DFT results

[rev-vdW-DF2] oxygen adatom on a clean gold (111) surface, at an adsorbate coverage of 0.86 per square nanometre (remark: the real surface's reconstruction is left out): shortest O_ads–Au_surf bond distance = 2.14 Å